ωB97M-V//ωB97X-D3(BJ) run on gas-phase dissociation Hf(NMe2)3(OMe)⁺ → Hf(NMe2)2(OMe) + NMe2⁺ (remark: not checked against measurements; a ground state's spin is unsure; the ion is taken intact, though it has a lower isomer) finished: dissociation energy at 0 K = 5.90 eV
ωB97M-V//ωB97X-D3(BJ) run on dissociation of gas-phase CFI2⁺ into CI2⁺ and F (remark: not checked against measurements) finished: dissociation energy at 0 K = 4.91 eV
ωB97M-V//ωB97X-D3(BJ) run on gas-phase dissociation GeH2(CF3)⁺ → GeH2⁺ (as loosely held pieces) + CF3 (remark: not checked against measurements) finished: dissociation energy at 0 K = 2.46 eV
ωB97M-V//ωB97X-D3(BJ) run on the gas-phase dissociation Re(O)Me⁻ → ReMe⁻ + O (remark: not checked against measurements; includes a large, rough spin-orbit shift; a ground state's spin is unsure) finished: dissociation energy at 0 K = 6.88 eV
ωB97M-V//ωB97X-D3(BJ) run on gas-phase dissociation thd⁺ (rearranged) → (CH3)3CCCHC(O)C(CH3)3⁺ + O, parent molecule: the neutral radical of the 2,2,6,6-tetramethyl-3,5-heptanedionato ligand (remark: not checked against measurements) finished: dissociation energy at 0 K = 6.22 eV
ωB97M-V//ωB97X-D3(BJ) run on gas-phase reaction InHFCl⁻ → InHF + Cl⁻ (remark: not checked against measurements) finished: dissociation energy at 0 K = 1.95 eV
ωB97M-V//ωB97X-D3(BJ) run on the gas-phase dissociation MoO2ClI⁻ → MoO2I⁻ + Cl (remark: not checked against measurements) finished: dissociation energy at 0 K = 4.25 eV
ωB97M-V//ωB97X-D3(BJ) run on dissociation of gaseous CH2CHO⁻ into HCO⁻ and CH2, parent molecule: vinoxy radical (remark: not checked against measurements) finished: dissociation energy at 0 K = 5.70 eV
ωB97M-V//ωB97X-D3(BJ) run on the gas-phase dissociation FeCp(SiH3)(CO)⁺ (rearranged) → FeCp(SiH3)⁺ (rearranged) + CO (remark: not checked against measurements; a ground state's spin is unsure) finished: dissociation energy at 0 K = 1.16 eV
ωB97M-V//ωB97X-D3(BJ) run on the gas-phase dissociation CFClBrI⁻ → CFBrI⁻ + Cl (remark: not checked against measurements) finished: dissociation energy at 0 K = 2.41 eV
ωB97M-V//ωB97X-D3(BJ) run on gas-phase dissociation NiCl2(NCMe)⁺ → NiCl2⁺ + MeCN, NCMe: acetonitrile (remark: not checked against measurements; spin-contaminated; a ground state's spin is unsure) finished: dissociation energy at 0 K = 2.84 eV
ωB97M-V//ωB97X-D3(BJ) run on gas-phase dissociation SiCl(OMe)3⁺ → Si(OMe)3⁺ + Cl (remark: not checked against measurements) finished: dissociation energy at 0 K = 1.26 eV
ωB97M-V//ωB97X-D3(BJ) run on gas-phase reaction SiH2ClI⁻ → SiH2I⁻ + Cl (remark: not checked against measurements) finished: dissociation energy at 0 K = 3.14 eV
ωB97M-V//ωB97X-D3(BJ) run on gas-phase dissociation GeH2(NCMe)⁺ → GeH2⁺ (as loosely held pieces) + MeCN, NCMe: acetonitrile (remark: not checked against measurements) finished: dissociation energy at 0 K = 2.28 eV
ωB97M-V//ωB97X-D3(BJ) run on the gas-phase dissociation Cu(OH)2⁺ → Cu(OH)⁺ + OH (remark: not checked against measurements) finished: dissociation energy at 0 K = 1.89 eV
ωB97M-V//ωB97X-D3(BJ) run on NbO⁺ + NH2 dissociation channel of isolated NbO(NH2)⁺ (remark: not checked against measurements) finished: dissociation energy at 0 K = 3.81 eV